Simulation summary

* BePt<sub>7</sub>OsSi<sub>3</sub> (R3m), (01-11) surface: DFT-r2SCAN surface energy 1.97 J/m2
* Pt<sub>3</sub>Rb<sub>4</sub>S<sub>5</sub> (R-3), (0001) surface: DFT-r2SCAN surface energy 0.11 J/m2
* Bi<sub>2</sub>NaSb<sub>3</sub>O<sub>11</sub> (Pn-3), (100) surface: DFT-r2SCAN (remark: may be polar) surface energy 1.27 J/m2
* FeCa<sub>6</sub>N<sub>5</sub> (C2), (100) surface: DFT-r2SCAN surface energy 0.67 J/m2
* Zr2Co2SnTe (I-42d), (001) surface, no spin: r²SCAN+rVV10 surface energy 2.21 J/m2
* Mg2TiO3 (P31m), (11-21) surface: DFT-r2SCAN surface energy 1.28 J/m2
* LuTiTaO6 (Pnc2), (131) surface: DFT-r2SCAN surface energy 1.37 J/m2
* GaO (Pnnm), (100) surface: DFT-r2SCAN surface energy 0.97 J/m2
* NiCoSi<sub>4</sub> (R-3m), (01-15) surface, NM calculation: DFT-r2SCAN surface energy 1.74 J/m2
* tetragonal BaC<sub>2</sub>, (110) surface: r²SCAN+rVV10 surface energy 0.44 J/m2
* Co<sub>2</sub>Fe<sub>7</sub> (P-3m1), (12-33) surface: DFT-r2SCAN surface energy 2.78 J/m2
* TaHf<sub>2</sub>GaO<sub>8</sub> (I-42m), (112) surface: DFT-PBEsol surface energy 1.21 J/m2
* Lu7BiMo4O24 (C2), (221) surface: r²SCAN+U surface energy 0.93 J/m2
* Zn<sub>2</sub>BaAs<sub>2</sub> (Pnma), (111) surface: r²SCAN+rVV10 surface energy 0.84 J/m2
* WRe2N (P3m1), (0001) surface: DFT-r2SCAN surface energy 2.07 J/m2
* Ga<sub>4</sub>Zn<sub>9</sub>Te<sub>11</sub> (Pm), (110) surface: DFT-r2SCAN surface energy 0.34 J/m2